First-principles data

tetragonal BaAu₄As₃ (P4/mmm, tetragonal) / r²SCAN / enthalpy of formation: -0.28 eV/atom
trigonal Mn₃Cr₂Te₈ (P-3m1, trigonal) / r²SCAN+rVV10 / Te 5p orbital occupancy per atom: 4.5 / mean energy of the filled tellurium 5p states measured from the Fermi level: -2.91 eV
orthorhombic Sc₆MgIr₅ (Immm, orthorhombic) / r²SCAN / Sc 3d orbital occupancy per atom: 1.9 / mean energy of the filled scandium 3d states measured from the Fermi level: -2.56 eV / Ir 5d orbital occupancy per atom: 8.1 / mean energy of the filled iridium 5d states measured from the Fermi level: -2.91 eV
Tl2TcF6 (P-3m1) / r²SCAN / enthalpy of formation: -2.33 eV/atom